DFT results

short-circuited RuAl(110)/Hf0.5Zr0.5O2(001)/RuAl(110) capacitor with a ferroelectric Pca2_1 film, 8 ML (cation planes), ordered, CsCl-type RuAl strained in-plane to the film, sharp interfaces, single domain, cubic-fluorite reference for P, 1/2 extra N per terminal cation at the top interface, P toward the top interface | RPBE on r2SCAN+rVV10 geometries (remark: not checked against measurements) | out-of-plane E-field in the film (negative if depolarizing): -1.0 MV/cm
short-circuited W(110)/Hf0.5Zr0.5O2(001)/W(110) capacitor with a polar Pca2_1 film, 8 cation planes thick, ordered alloy, bcc W strained to fit the film, abrupt single-domain model, polarization counted from cubic fluorite, with Sr in place of all the outermost cations and 1 O removed for each outermost cation at its top interface, polarized toward the top interface | LDA on r2SCAN+rVV10 geometries (remark: not checked against measurements; the film became distorted at an interface) | out-of-plane E-field in the film (negative if depolarizing): 3.5 MV/cm
short-circuited Mo(110)/Hf0.5Zr0.5O2(001)/Mo(110) capacitor with a polar Pca2_1 film, 8 cation planes, ordered alloy, bcc Mo strained to fit the film, single-domain abrupt model, P vs cubic fluorite, top-interface electrode layer of Ti instead of Mo, P↑ toward the top | r2SCAN+rVV10 (remark: not checked against measurements; a band edge is near the Fermi level in r2SCAN+rVV10, so carriers may spill into the film) | out-of-plane E-field in the film (negative if depolarizing): -6.5 MV/cm
short-circuited TiN(111)/Hf0.5Zr0.5O2(001)/TiN(111) capacitor with a polar Pca2_1 film and Ti-terminated electrodes, 8 cation planes thick, ordered alloy, rock-salt TiN strained to fit the film, abrupt single-domain model, polarization counted from cubic fluorite, with Nb in place of all the outermost cations and 1/2 O added for each outermost cation at its top interface, polarized toward the top interface | LDA on r2SCAN+rVV10 geometries (remark: not checked against measurements) | out-of-plane E-field in the film (negative if depolarizing): 1.9 MV/cm
short-circuited W(110)/HfO2(001)/W(110) capacitor with a polar Pca2_1 film, 8 cation planes thick, bcc W strained to fit the film, abrupt single-domain model, polarization counted from cubic fluorite, with 1/2 O added for each outermost cation at its top interface, polarized toward the top interface | LDA on r2SCAN+rVV10 geometries (remark: not checked against measurements) | out-of-plane E-field in the film (negative if depolarizing): 1.7 MV/cm
short-circuited TaN(111)/Hf0.5Zr0.5O2(001)/TaN(111) capacitor with a polar Pca2_1 film and Ta-terminated electrodes, 8 cation layers thick, ordered alloy, rock-salt TaN strained to match the film, abrupt interfaces, single domain, polarization referenced to cubic fluorite, 1/2 extra N per outermost cation at the top interface, polarization pointing toward that interface | RPBE on r2SCAN+rVV10 geometries (remark: not checked against measurements; an electrode reconstructed; the film became distorted at an interface) | out-of-plane E-field in the film (negative if depolarizing): -0.7 MV/cm
a shorted capacitor of tetragonal (P4mm) KNbO3 (001) between Ag(001) electrodes, 17 cation planes thick, ending in NbO2, fcc Ag strained to fit the film, started as one domain, polarity named as it started | r2SCAN+rVV10 (remark: not checked against measurements; the film split into two opposed domains, so its polarization and field are only means; sensitive to the k-mesh; carriers spilled into the film in r2SCAN+rVV10, so barriers and fields reflect a pinned band edge, not the interface; rough, as the potential in the film isn't linear) | out-of-plane E-field in the film (negative if depolarizing): 0.1 MV/cm
FE PbTiO3 (tetragonal, P4mm, (001) orientation) between the O-terminated (110) faces of two IrO2 electrodes shorted together, 11 cation planes thick, ending in TiO2, rutile IrO2 strained to fit the film, abrupt single-domain model | TASK on r2SCAN+rVV10 geometries (remark: not checked against measurements; an electrode reconstructed; a band edge is near the Fermi level in r2SCAN+rVV10, so carriers may spill into the film) | out-of-plane E-field in the film (negative if depolarizing): -2.6 MV/cm
a shorted capacitor of polar (Pca21) HfO2 (111) between Ru(0001) electrodes, 6 cation planes thick, hcp Ru strained to fit the film, abrupt single-domain model, polarization counted from cubic fluorite, with 1 O added for each outermost cation at its top interface, polarized toward the top interface | TASK on r2SCAN+rVV10 geometries (remark: not checked against measurements) | out-of-plane E-field in the film (negative if depolarizing): 6.9 MV/cm
short-circuited Mo(110)/wurtzite Al0.67Sc0.33N(0001)/Mo(110) capacitor, 8 cation planes thick, ordered alloy with zigzag chains of the rarer cation, bcc Mo strained to fit the film, abrupt single-domain model, with 1/3 N removed for each outermost cation at its top interface, polarized away from the top interface | RPBE on r2SCAN+rVV10 geometries (remark: not checked against measurements) | out-of-plane E-field in the film (negative if depolarizing): 3.3 MV/cm
shorted capacitor of tetragonal (P4mm) PbTiO3 (001) on SrO-ended SrRuO3(001) and under Pd(001), 17 cation planes thick, ending in TiO2, cubic perovskite SrRuO3 and fcc Pd strained to fit the film, abrupt single-domain model, polarized toward the top interface | TASK on r2SCAN+rVV10 geometries (remark: not checked against measurements; sensitive to spin; a band edge is near the Fermi level in r2SCAN+rVV10, so carriers may spill into the film) | out-of-plane E-field in the film (negative if depolarizing): -4.8 MV/cm
shorted capacitor of tetragonal (P42/nmc) HfO2 (100) between RuAl(110) electrodes, 8 cation planes thick, clamped to the polar phase's lattice, pseudocubic indices, fourfold axis in the plane along the polar phase's long axis, CsCl-type RuAl strained to fit the film, abrupt single-domain model | RPBE on r2SCAN+rVV10 geometries (remark: not checked against measurements; the film's middle turned polar) | through-thickness electric field in the film (absolute value): 0.9 MV/cm
metal-ferroelectric-metal stack of (001)-oriented P4mm PbZr0.5Ti0.5O3 and Rh(001) electrodes at zero bias, single domain, 17 cation planes ending in PbO, alloy in an ordered configuration, fcc Rh strained to the film's lattice | PBEsol on r2SCAN+rVV10 geometries (remark: not checked against measurements; the electrode is strained by up to 6.0%; an interface reacted) | out-of-plane E-field in the film (negative if depolarizing): 0.1 MV/cm
a shorted capacitor of polar (Pca21) Hf0.5Zr0.5O2 (111) between Ru(0001) electrodes, 6 cation planes thick, ordered alloy, hcp Ru strained to fit the film, abrupt single-domain model, polarization counted from cubic fluorite, with Ta in place of the metal of the electrode's first plane at its top interface, polarized away from the top interface | TASK on r2SCAN+rVV10 geometries (remark: not checked against measurements; an electrode reconstructed) | out-of-plane E-field in the film (negative if depolarizing): 5.6 MV/cm
short-circuited TiC(111)/ZrO2(001)/TiC(111) capacitor with a polar Pca2_1 film and Ti-terminated electrodes, abrupt monodomain MFM stack, ferroelectric of 8 cation layers, rs-TiC strained to its lattice, P with respect to cubic fluorite | LDA on r2SCAN+rVV10 geometries (remark: not checked against measurements; the film became distorted at an interface) | out-of-plane E-field in the film (negative if depolarizing): -0.6 MV/cm
wurtzite Zn0.67Mg0.33O(0001) film sandwiched between Rh-terminated RhAl(001) electrodes under short-circuit conditions, 8-cation-plane alloy film, zigzag-chain minority-cation order, CsCl-type RhAl strained to match, abrupt contacts, single-domain state | PBEsol on r2SCAN+rVV10 geometries (remark: not checked against measurements; the electrode is strained by up to 5.8%; a band edge may be pinned at the Fermi level) | out-of-plane E-field in the film (negative if depolarizing): 1.5 MV/cm